Computed values

At the HSE06 level, BeInAlTe4 [I-4] shows a volume of 30.5 Å³/atom. According to r2SCAN, Ba2LuTaO6 [Fm-3m] has a density of 8.19 g/cm³, an energy above competing phases of -100 meV/atom and a cohesive energy of 6.83 eV/atom. At the r2SCAN+rVV10 level, PbCdF6 [R-3] shows a volume of 14.8 Å³/atom. At the r2SCAN level, Br2CuO3Pb3 [C2/m, monoclinic] shows a density of 6.98 g/cm³, an energy above competing phases of 64 meV/atom and a cohesive energy of 3.69 eV/atom. At the r2SCAN level, Br3H4NSe2 [C2, monoclinic] shows a magnetic moment of 0.00 μB/atom. At the r2SCAN+rVV10 level, La2O2Te [I4/mmm] shows a bulk modulus of 75 GPa. According to r2SCAN, PdPb7 [I4/m] has a density of 11.06 g/cm³, an energy above competing phases of 13 meV/atom, a cohesive energy of 3.06 eV/atom and a states at Fermi level of 0.47 per eV per atom. At the r2SCAN level, Cs2InGaF6 [Fm-3m] shows a volume of 18.9 Å³/atom. According to PBE, B2Os4RhTa2Ti [P4/mbm, tetragonal] has a formation energy of -0.52 eV/atom. According to r2SCAN, CoTa [Pm-3m, cubic] has a density of 13.75 g/cm³, an energy above competing phases of -59 meV/atom, a cohesive energy of 6.55 eV/atom and a states at Fermi level of 0.28 per eV per atom. At the r2SCAN+rVV10 level, Al2O6SbTl [C2/m, monoclinic] shows a bulk modulus of 77 GPa. According to r2SCAN, NiPtSi [P-62m, hexagonal] has a volume of 12.6 Å³/atom.